Calculated properties

Task: estimate the r2SCAN result for Ti₂Cr₃Mn (space group #166).
Answer: Fermi-level DOS projected onto Ti 3d orbitals (per eV per Ti atom) 0.27, Fermi-level DOS projected onto Cr 3d orbitals (per eV per Cr atom) 0.47 and Fermi-level DOS projected onto Mn 3d orbitals (per eV per Mn atom) 0.35

Q: What does r2SCAN give for Pa₂Os₂In (space group #127)?
A: The spectral extent of optical hyperbolicity is 0.00 eV and the average interband dielectric loss factor ε″ over the 800–2500 nm band is 61.

Q: What does r2SCAN give for CoNi₃Si₂ (space group #72)?
A: The interband part of Im ε(ω) at a photon energy of 0.5 eV is 20, the interband part of Im ε(ω) at a photon energy of 0.75 eV is 21, the interband part of Im ε(ω) at a photon energy of 1 eV is 23, the interband part of Im ε(ω) at a photon energy of 1.25 eV is 37, the interband part of Im ε(ω) at a photon energy of 1.5 eV is 30 and the interband part of Im ε(ω) at a photon energy of 2 eV is 23.

Q: What does r2SCAN give for LiOsO₂F₂ (space group #14)?
A: The average Li Bader charge is 0.92 e, the average Os Bader charge is 2.47 e, the average O Bader charge is -0.96 e and the average F Bader charge is -0.73 e.

Task: estimate the HSE06 result for Li₂CeNpS₄ (space group #10).
Answer: computed minimum direct energy gap 1.44 eV

Q: What does r2SCAN give for Ca₂Cu₃Si₂ (space group #12)?
A: The C_abs/V of a small sphere in water (400–700 nm) is 20 μm²/μm³ and the C_abs/V of a small sphere in water (700–1350 nm) is 6.5 μm²/μm³.

Task: estimate the r2SCAN result for LaTaO4 (space group C2/c).
Answer: m_h* (⊥ ab plane) 1.3 m0, hole effective mass along the a axis 3.4 m0 and m_h* along b 5.3 m0

Q: What does r2SCAN+U shifted to the HSE06 gap give for MgW4O12 (space group P1)?
A: The RI (long-wavelength limit) is 2.94, the ε_inf is 8.65, the optical constant n at 589 nm is 2.08, the long-wavelength Δn is 0.525, the optical birefringence at 589 nm is 0.236 and the direct absorption onset at α = 1 μm⁻¹ is 0.97 eV.

Task: estimate the r2SCAN result for Y₂S₆O₂₁ (space group #2).
Answer: n(Y 4d) per atom summed over filled states 1.1, centre of gravity of the occupied Y 4d states with respect to the top of the valence band -4.71 eV, n(S 3p) per atom summed over filled states 1.3, centre of gravity of the occupied S 3p states with respect to the top of the valence band -6.41 eV, n(O 2p) per atom summed over filled states 4.8 and centre of gravity of the occupied O 2p states with respect to the top of the valence band -2.98 eV

Task: estimate the r2SCAN result for Pd₈Bi (space group #139).
Answer: ρλ figure of merit along the worst transport axis 10.3 ×10⁻¹⁶ Ω m²

Q: What does r2SCAN give for Hf₃Co₂Rh (space group #123)?
A: The spectral reflectance R(λ) at 450 nm is 43 %, the spectral reflectance R(λ) at 550 nm is 42 %, the spectral reflectance R(λ) at 633 nm is 42 % and the spectral reflectance R(λ) at 650 nm is 42 %.

Task: estimate the r2SCAN result for RhPt6Au (space group C2/m).
Answer: ρλ figure of merit along the worst transport axis 9.08 ×10⁻¹⁶ Ω m² and degree of transport spin polarisation 22 %